{"compound": "Ge2O7Sm2", "space_group": "C2/m, monoclinic", "method": "r²SCAN", "atomic volume [Å³/atom]": 15}